Simulation summary

| Formula | System | Theory | Remark | Result |
|---|---|---|---|---|
| IrCp adsorbed on Ir(100) | - | RPBE//rev-vdW-DF2 | the same calculation in rev-vdW-DF2 missed its lab check | formation energy referenced to solid Ir and gas-phase CH$_4$ and H$_2$ 5.06 eV |
| near-interfacial germanium vacancy in a SiO$_2$/Si$_{0.5}$Ge$_{0.5}$ heterostructure ((001) orientation, Si$_{0.5}$Ge$_{0.5}$ strained to match Si) | depth 6.4 Å into Si$_{0.5}$Ge$_{0.5}$ measured from interface 1, site with 2 Ge and 2 Si bonding partners, Fermi energy at the Si$_{0.5}$Ge$_{0.5}$ VBM, μ_Ge referenced to Ge | HSE06 hybrid DFT | one site in one model; a nearby site is lower; a lower state of another sort isn't counted; not checked against measurements | formation energy, charge state +1 3.81 eV; formation energy, charge state 0 3.44 eV; formation energy, charge state -1 3.63 eV; formation energy, charge state -2 4.13 eV |
| interstitial O in amorphous In-Zn oxide (In:Zn = 1:1) | at a site where it rests at charge 0 as a peroxide ion, with O bonded to Zn at 1.99 Å, In at 2.13 Å, Zn at 2.46 Å, and O bonded to Zn at 1.94 Å, In at 2.42 Å, Fermi level at the conduction band minimum, against ½O2 | DD-PBE0 | a learned potential made the glass; not checked against measurements, and a related check on crystals missed; one site in one model | formation energy of the defect in the 0 charge state 0.92 eV |
| amorphous tin zinc oxide (Sn:Zn = 2:1 in atomic ratio) with interstitial hydrogen | site mean, E$_F$ set to the CBM, μ = ½E(H$_2$) | HSE06 (relaxed in HSE06) | a learned potential made the glass; not checked against measurements | E$_f$ (q = -1, hydride only at q = -1) 1.43 eV |
| Al(C$_2$H$_5$)$_3$Cl adsorbed on the Al-terminated Ni$_2$Al$_3$(10$\bar{1}$1) surface | - | RPBE//rev-vdW-DF2 | the same calculation in rev-vdW-DF2 missed its lab check | formation energy referenced to solid Al and gas-phase CH$_4$, HCl and H$_2$ 3.06 eV |
| OH on Mo(110) with 7.1 preadsorbed CO per nm² | in-plane cell area 1.12 nm² | r²SCAN+rVV10//rev-vdW-DF2 | the same calculation in rev-vdW-DF2 missed its lab check on clean surfaces | formation energy ΔE$_f$ with respect to gaseous H$_2$O and H$_2$ -1.63 eV; E$_{ads}$ − E$_{ads}$(clean surface), positive if weaker -0.07 eV |
| silicon monovacancy near the interface of Si$_2$N$_2$O with the (001) face of silicon | 0.9 Å into the Si from interface 1, at a site bonded to 2 N + 2 Si, Fermi level at the VBM of Si, against Si | HSE06 hybrid DFT | one site in one model; not converged with the cell's size; not checked against measurements | formation energy, charge state -3 8.19 eV |
| Ga_i near the amorphous SiO$_2$/amorphous InGaZnO$_4$ interface, model 2 | 2.3 Å into the amorphous SiO2 from interface 2, bonded to 4 O at charge +3, bonded to 1 O at charge +1, Fermi level at the VBM of amorphous InGaZnO4, against α-Ga | HSE06 hybrid DFT | one site in one model; a hybrid's energy for a metal is a doubtful reference; not checked against measurements | formation energy, charge state +1 -2.18 eV |
| adsorbed CH$_3$CH(CH$_3$)NC(C)NCH(CH$_3$)CH$_3$ on Co/Si-terminated CoSi$_2$(110) | - | optB88-vdW//rev-vdW-DF2 | the same calculation in rev-vdW-DF2 missed its lab check | formation energy referenced to gas-phase CH$_4$, NH$_3$ and H$_2$ 5.97 eV |
| In on Al's site near the interface of amorphous Al2O3 on bixbyite In2O3(001) | 1.7 Å into the amorphous Al2O3 from interface 1, at a site bonded to 4 O, Fermi level at the VBM of bixbyite In2O3, against tetragonal In and fcc Al | HSE06 hybrid DFT | one site in one model; not converged with the cell's size; a hybrid's energy for a metal is a doubtful reference; not checked against measurements | formation energy, charge state 0 3.62 eV |
| O interstitial near where Al$_2$O$_3$ meets the (0001) face of Al$_{0.25}$Ga$_{0.75}$N | 3.8 Å into the amorphous Al2O3 from interface 1, the Ga face, (0001), of Al0.25Ga0.75N against Al2O3, bonded to 2 Al + 1 O at charge 0, bonded to 3 Al at charge -2, Fermi level at the VBM of Al0.25Ga0.75N, against O2 molecules | HISS | one site in one model; not checked against measurements | formation energy, charge state 0 0.44 eV; formation energy, charge state -1 2.67 eV; formation energy, charge state -2 4.31 eV |
| COOH adsorbed on Si-terminated HfSi(210) (axes b < c < a) | - | r²SCAN+rVV10//rev-vdW-DF2 | the same calculation in rev-vdW-DF2 missed its lab check | formation energy referenced to gas-phase H$_2$O, CH$_4$ and H$_2$ 1.25 eV |
| cyclo[C(CH3)(NCH3)N(CH3)Si] adsorbed on Co(0001) | - | r²SCAN+rVV10//rev-vdW-DF2 | the same calculation in rev-vdW-DF2 missed its lab check | formation energy ΔE$_f$ with respect to gaseous CH$_4$, NH$_3$, SiH$_4$ and H$_2$ 3.86 eV |
| CH$_3$CCHC(CH$_3$)O* on Al/Cu-terminated θ-CuAl$_2$(101) | - | rev-vdW-DF2 | this method missed its lab check; the surface itself rearranges | formation energy referenced to gas-phase CH$_4$, H$_2$O and H$_2$ 4.24 eV |
| SiCH3 on η2-CuAl(001) with mixed Al/Cu termination (cell axes ordered b < c < a) | - | r²SCAN+rVV10//rev-vdW-DF2 | the same calculation in rev-vdW-DF2 missed its lab check | formation energy referenced to gas-phase CH$_4$, SiH$_4$ and H$_2$ -0.13 eV |
| Ta(CH$_2$)(CH$_3$)/ε-TaN(10$\bar{1}$1) (N-terminated surface) | - | RPBE//rev-vdW-DF2 | the same calculation in rev-vdW-DF2 missed its lab check; some starts fell apart, so it may be short-lived | formation energy referenced to solid Ta and gas-phase CH$_4$ and H$_2$ 1.67 eV |